Simulation summary

| compound | system | functional | remark | optical transition level for charge -1 → 0 above E_V of 4H-SiC [eV] | structural relaxation energy after vertical charging, q = -1 to q = 0 [eV] | mass-weighted displacement ΔQ between charge states 0 and -1 [amu^½ Å] |
|---|---|---|---|---|---|---|
| N on C's site near the interface of SiO2 on the polar faces of 4H-SiC | 1.5 Å into the 4H-SiC from interface 1, the Si face, (0001), of 4H-SiC against SiO2, at a site bonded to 4 Si | HSE06 | one site in one model; one charge is only metastable; this method missed its lab check | 2.38 | 1.05 | 2.7 |